Computed values

When an O atom (bonded to 1 Ga and 2 Zn; to 2 Ga and 1 Zn without the defect; 3.17 Å from the defect) at interstitial H (charge +1; as a hydroxyl; nearest metals In at 2.6 Å, Zn at 2.6 Å, Ga at 2.7 Å, In at 2.8 Å and Zn at 2.8 Å) in amorphous InGaZnO4 of low density (5.24 g/cm³) is calculated with r²SCAN (remark: not checked against measurements; a learned potential made the glass; without the cell's charged background, about 0.2 eV higher per unit of positive charge; with the core hole its sign may differ), the O 1s BE shift (initial state only) vs. mean O BE of the defect-free film is -0.34 eV and the initial-state contribution to the O 1s binding energy shift, referenced to the same atom with no defect present is -0.62 eV.